Compound & Case & Method & Minimum H(molecule)–Cu(surface) distance [angstrom] & Height of the precursor Hf atom above the topmost heavy atom of the undisturbed layer [angstrom] & net QTAIM (Bader) charge of the adsorbed species [e] \\
\hline
pristine Cu(111) & (cyclopentadienyl)tris(dimethylamido)hafnium adsorbed on a full inhibitor layer of ethanol (bound by EtOH → C2H5O* + ½ H2; 4.7 per nm²), 1.48 nm² periodic slab model & r²SCAN+rVV10 & 2.83 & 3.0 & -0.01 \\